Formula	Space group	System	Method	Result
Ga2 Ni1 Rh3	P-3m1	sheared by +2.25% between the [0001] and [11-20] axes	DFT (PBEsol)	softest optical mode frequency at q = 0 (negative if unstable) 102.0 1/cm
B1 Ir6 Y2	Fm-3m	-	SevenNet-l3i5 (machine-learned potential)	softest optical mode frequency at q = 0 (negative if unstable) 94.99 1/cm
Cd4HgSTe4	R3m	-	DFT (PBEsol)	softest optical mode frequency at q = 0 (negative if unstable) 18.47 1/cm; directionally averaged lattice thermal conductivity κL at 300 K 1.808 W/mK; κph(300 K) perpendicular to the c axis 2.062 W/mK; directionally averaged lattice thermal conductivity at 300 K without isotope scattering 1.822 W/mK
ordered Mg0.25Cd0.25Zn0.5O	Amm2	-	DFT (PBEsol)	softest optical mode frequency at q = 0 (negative if unstable) 47.90 1/cm